Computed values

cubic CoSi in P2<sub>1</sub>3, free-standing (100) slab, 0.66 nm thick,, 12 atomic layers, both surfaces ending in Co/Si, truncated 0.87 Å above the next Co/Si layer, ordered top-side O adsorbate layer, 5.2 × 10¹⁴ atoms/cm² by r²SCAN (remark: magnetic here, unlike the bulk, perhaps spuriously) => O height above the topmost atom of the film 1.00 angstrom, minimum distance between adsorbed O and its nearest Si neighbor 1.72 angstrom, minimum distance between adsorbed O and its nearest Co neighbor 1.96 angstrom
hexagonal MoP in P-6m2, free-standing (0001) slab, 1.75 nm thick,, 11 atomic layers, Mo-terminated on both sides, ordered O adlayer of 5.5 atoms/nm² on the top surface by r²SCAN => O height above the topmost atom of the film 1.08 angstrom, minimum distance between adsorbed O and its nearest Mo neighbor 2.01 angstrom
cubic Al in Fm-3m, free-standing (111) slab, 0.69 nm thick,, 3-atomic-layer slab, ordered O adsorption on the top side at a coverage of 7.3 × 10¹⁴ atoms/cm² by r²SCAN => O height above the topmost atom of the film 0.64 angstrom, minimum distance between adsorbed O and its nearest Al neighbor 1.82 angstrom
cubic Al<sub>3</sub>Sc in Pm-3m, free-standing (111) slab, 1.89 nm thick,, 8-atomic-layer slab, ordered O adsorption on the top side at a coverage of 3.5 × 10¹⁴ atoms/cm² by r²SCAN => O height above the topmost atom of the film 0.76 angstrom, minimum distance between adsorbed O and its nearest Al neighbor 1.82 angstrom, minimum distance between adsorbed O and its nearest Sc neighbor 2.04 angstrom
Ru in P63/mmc, free-standing 0.7 nm thick (10-10) film, 6 atomic layers, both faces Ru-terminated and cut 0.78 Å above the next layer, with 8.7 O atoms/nm² adsorbed in an ordered layer on the top face by r²SCAN (remark: magnetic here, unlike the bulk, perhaps spuriously) => O height above the topmost atom of the film 0.97 angstrom, minimum distance between adsorbed O and its nearest Ru neighbor 1.99 angstrom
cubic RuAl in Pm-3m, free-standing (100) slab, 0.75 nm thick,, 5 atomic layers, Al-terminated on both sides, ordered O adlayer of 5.6 atoms/nm² on the top surface by r²SCAN => O height above the topmost atom of the film 0.88 angstrom, minimum distance between adsorbed O and its nearest Al neighbor 1.83 angstrom
cubic CoSi<sub>2</sub> in Fm-3m, free-standing (110) slab, 0.75 nm thick,, 4-atomic-layer slab, ordered O adsorption on the top side at a coverage of 5 × 10¹⁴ atoms/cm² by r²SCAN => O height above the topmost atom of the film 1.05 angstrom, minimum distance between adsorbed O and its nearest Si neighbor 1.69 angstrom
orthorhombic TiSi<sub>2</sub> in Fddd, free-standing (001) slab, 1.07 nm thick,, 5-atomic-layer slab with an ordered overlayer of 5.1 O atoms per nm² adsorbed on its upper surface, axes chosen so that a < b < c by r²SCAN => O height above the topmost atom of the film 0.80 angstrom, minimum distance between adsorbed O and its nearest Si neighbor 1.77 angstrom